Task: estimate the GGA-PBEsol result for Ni₂Pt₂V (space group C2/m).
Answer: minimum optical phonon frequency ω_min at the Γ point (imaginary modes negative) 134.3 cm-1

Task: estimate the r²SCAN result for Nb₂Zr₃HfN₆ (space group P6̄m2).
Answer: electrical resistivity at 300 K 55 uOhm cm

Q: What does LDA give for NaLiCdO2 (space group P3m1) (remark: doubtful)?
A: The average ε∞ is 4.625 and the n∞ (orientational average) is 2.151.

Q: What does PBEsol+U give for anti-ReO3 Cu₃N (biaxially strained by +0.8% in the (110) plane)?
A: The calculated energy band gap is 1.2 eV.
Experimentally, unstrained Cu3N (anti-ReO3, Pm-3m) has an optical gap of 1.92 eV (UV-vis absorption).